First-principles data

bare wurtzite ZnO(10-10), surface O atom (bonded to 2 Zn, and to W of the adsorbate; level with the adsorbate-free surface's top heavy atom) beside the adsorbed product of the step WF5* → WF4* + F* (earlier: WF6 dissociates at its bond to F), coverage 0.75 per nm² by HSE06 ΔSCF on r²SCAN+rVV10 geometries (remark: its lab check passed, but had no case like this; the product may have lower forms; less sure, as electrons probably drifted into a level that the hole pulls down) -> O 1s core-level binding energy (CLBE, from the surface's pre-adsorption vacuum level, aligned to one measured peak) 536.59 eV, E_B(O 1s) − E_B(substrate O 1s) 1.22 eV
hydroxylated monoclinic HfO2(-111), with 2.3 terminal OH, 2.3 bridging OH and 2.3 H2O per nm², surface O atom (bonded to 2 Hf, and to Si of the adsorbate; 1.2 Å below the adsorbate-free surface's top heavy atom) beside reacted Si2Cl6 (split into Cl4Si2 (on O) and 2 × Cl (on Hf)), coverage 0.76 per nm² by HSE06 ΔSCF on r²SCAN+rVV10 geometries (remark: its lab check passed, but had no case like this; other products may be lower) -> O 1s core-level binding energy (CLBE, from the surface's pre-adsorption vacuum level, aligned to one measured peak) 535.87 eV, E_B(O 1s) − E_B(substrate O 1s) 1.14 eV
hydroxylated α-cristobalite SiO2(101) (single silanols, 4.9 OH/nm²), surface O atom (bonded to Si, and to Sb of the adsorbate; 0.4 Å below the adsorbate-free surface's top heavy atom) beside the adsorbed product of the step O-SbCl2* + Sb(SiMe3)3 → O-SbCl(Sb(SiMe3)2)* + SiMe3Cl (earlier: SbCl3 binds at O-H and loses Cl as HCl), adsorbed at an areal density of 0.61/nm² by r²SCAN ΔSCF on r²SCAN+rVV10 geometries (remark: its lab check passed, but had no case like this; the product may have lower forms; less sure, as electrons probably drifted into a level that the hole pulls down) -> O 1s core-level binding energy (CLBE, from the surface's pre-adsorption vacuum level, aligned to one measured peak) 536.69 eV, E_B(O 1s) − E_B(substrate O 1s) -1.28 eV, final-state (screening) contribution to the O 1s binding energy shift from the substrate line -0.95 eV
(0001)-oriented α-Al2O3 with its surface hydroxylated to 15.3 bridging OH per nm², surface O atom (bonded to 2 Al, and to In of the adsorbate; level with the adsorbate-free surface's top heavy atom; one of 2 alike) beside the adsorbed product of the step O-H* + O-InMe2* → (O)2InMe* + CH4 (earlier: InMe3 binds at O-H and loses Me as CH4), adsorbed at an areal density of 0.73/nm² by HSE06 ΔSCF on r²SCAN+rVV10 geometries (remark: its lab check passed, but had no case like this; the product may have lower forms) -> O 1s core-level binding energy (CLBE, from the surface's pre-adsorption vacuum level, aligned to one measured peak) 533.53 eV, E_B(O 1s) − E_B(substrate O 1s) -0.63 eV
hydroxylated rutile SnO2(110), with 4.7 terminal OH and 4.7 bridging OH per nm², surface O atom (bonded to H and Sn, and to Ga of the adsorbate; donating an H bond to O; 0.1 Å above the adsorbate-free surface's top heavy atom) beside the adsorbed product of the step O-H* + GaEt3 → O-GaEt2* + C2H6, coverage 0.78 per nm² by HSE06 ΔSCF on r²SCAN+rVV10 geometries (remark: its lab check passed, but had no case like this; the product may have lower forms) -> O 1s core-level binding energy (CLBE, from the surface's pre-adsorption vacuum level, aligned to one measured peak) 537.19 eV, E_B(O 1s) − E_B(substrate O 1s) 1.16 eV
hydroxylated monoclinic ZrO2(-111), with 4.5 bridging OH per nm², surface O atom (bonded to 3 Zr, and to B of the adsorbate; 1.0 Å below the adsorbate-free surface's top heavy atom) beside the adsorbed product of the step O-H* + BCl3 → O-BCl2* + HCl, coverage 0.75 per nm² by r²SCAN ΔSCF on r²SCAN+rVV10 geometries (remark: its lab check passed, but had no case like this; the product may have lower forms) -> O 1s core-level binding energy (CLBE, from the surface's pre-adsorption vacuum level, aligned to one measured peak) 535.62 eV, E_B(O 1s) − E_B(substrate O 1s) 0.96 eV, O 1s CLS in the initial-state approximation, relative to the substrate peak 0.39 eV, final-state (screening) contribution to the O 1s binding energy shift from the substrate line 0.57 eV
uncovered (0001) face of ruthenium, O atom (in C5O5W; bonded to C, and to Ru of the surface; one of 2 alike) of the adsorbed product of the step W(CO)6 → W(CO)5* + CO*, adsorbed at an areal density of 0.99/nm² by PBEsol ΔSCF on r²SCAN+rVV10 geometries (remark: its lab check passed, but had no case like this; the product may have lower forms) -> O 1s BE (vs. E_F, one-point calibration to experiment) 531.23 eV
bare TiN(100), O atom (in CO; bonded to C) of the adsorbed product of the step CCTBA → CO* + C11H10Co2O5* (CCTBA dissociates at its Co-C bond), coverage 0.86 per nm² by PBEsol ΔSCF on r²SCAN+rVV10 geometries (remark: its lab check passed, but had no case like this; the product may have lower forms) -> O 1s BE (vs. E_F, one-point calibration to experiment) 533.21 eV
hydroxylated anatase TiO2(001) at a terminal OH coverage of 4.7 nm⁻², surface O atom (bonded to H and 2 Ti; 1.3 Å below the adsorbate-free surface's top heavy atom) beside intact adsorbed Si(nPr)(OMe)3, adsorbed at an areal density of 0.78/nm² by HSE06 ΔSCF on r²SCAN+rVV10 geometries (remark: its lab check passed, but had no case like this; the real surface's full reconstruction is left out) -> O 1s core-level binding energy (CLBE, from the surface's pre-adsorption vacuum level, aligned to one measured peak) 537.16 eV, E_B(O 1s) − E_B(substrate O 1s) 1.40 eV
OH-terminated bixbyite In2O3(111) with a bridging OH density of 3.4 nm⁻², surface O atom (bonded to In, and to Si of the adsorbate; 0.6 Å above the adsorbate-free surface's top heavy atom) beside the adsorbed product of the step O-H* + SiH2(NEt2)2 → O-SiH2(NEt2)* + HNEt2, adsorbed at an areal density of 0.56/nm² by HSE06 ΔSCF on r²SCAN+rVV10 geometries (remark: its lab check passed, but had no case like this; the product may have lower forms) -> O 1s core-level binding energy (CLBE, from the surface's pre-adsorption vacuum level, aligned to one measured peak) 534.50 eV, E_B(O 1s) − E_B(substrate O 1s) 0.68 eV
OH-terminated bixbyite Y2O3(111) with a bridging OH density of 3.1 nm⁻², O atom (in CHO2; bonded to C, and to 2 Y of the surface) of reacted HCOOH (split into CHO2 (on Y) and H (on O)), adsorbed at an areal density of 0.52/nm² by HSE06 ΔSCF on r²SCAN+rVV10 geometries (remark: its lab check passed, but had no case like this; other products may be lower) -> O 1s core-level binding energy (CLBE, from the surface's pre-adsorption vacuum level, aligned to one measured peak) 536.05 eV, E_B(O 1s) − E_B(substrate O 1s) 3.24 eV
uncovered (111) face of copper, O atom (in C10H14CuO4; bonded to C and Cu; one of 2 alike) of the adsorbed product of the step Cu(acac)2 → Cu(acac)* + acac*, adsorbed at an areal density of 1.14/nm² by PBEsol ΔSCF on r²SCAN+rVV10 geometries (remark: its lab check passed, but had no case like this; the product may have lower forms) -> O 1s BE (vs. E_F, one-point calibration to experiment) 530.98 eV
bare Rh(111), O atom (in C3NiO3; bonded to C; O-C 1.17 Å; one of 2 alike) of the adsorbed product of the step Ni(CO)4 → Ni(CO)3* + CO*, coverage 1.01 per nm² by RPBE ΔSCF on r²SCAN+rVV10 geometries (remark: its lab check passed, but had no case like this; the product may have lower forms) -> O 1s BE (vs. E_F, one-point calibration to experiment) 531.22 eV
Mo(110), with half a layer of O in threefold hollows (2×1), O atom (in C3H7O; bonded to C, and to 3 Mo of the surface) of reacted Ti(OiPr)4 (split into C9H21O3Ti (on Mo and O) and C3H7O (on Mo)), coverage 0.55 per nm² by RPBE ΔSCF on r²SCAN+rVV10 geometries (remark: its lab check passed, but had no case like this; other products may be lower) -> O 1s BE (vs. E_F, one-point calibration to experiment) 531.83 eV
hexagonal La2O3 with a bare (0001) surface, O atom (in OH; bonded to H, and to 3 La of the surface; donating an H bond to O) of reacted H2O2 (split into 2 × OH (on La)), adsorbed at an areal density of 0.83/nm² by PBEsol ΔSCF on r²SCAN+rVV10 geometries (remark: its lab check passed, but had no case like this; other products may be lower; a little less sure, as it converged slowly) -> O 1s core-level binding energy (CLBE, from the surface's pre-adsorption vacuum level, aligned to one measured peak) 535.22 eV
bare Cu2O(111), surface O atom (bonded to 3 Cu, and to C of the adsorbate; 0.2 Å below the adsorbate-free surface's top heavy atom) beside intact adsorbed hexafluoroacetylacetone (enol), coverage 0.81 per nm² by r²SCAN ΔSCF on r²SCAN+rVV10 geometries (remark: its lab check passed, but had no case like this; another termination may be more stable; the surface is metastable, as it has a lower form; includes a rearrangement of the slab; at best metastable, as a reacted form is lower) -> O 1s core-level binding energy (CLBE, from the surface's pre-adsorption vacuum level, aligned to one measured peak) 537.24 eV, E_B(O 1s) − E_B(substrate O 1s) 1.51 eV, O 1s CLS in the initial-state approximation, relative to the substrate peak 0.87 eV, final-state (screening) contribution to the O 1s binding energy shift from the substrate line 0.64 eV